DFT results

Calculations on Cu2MgSiSe4 (space group Pmn21) with r2SCAN yield a bulk elastic modulus of 65 GPa.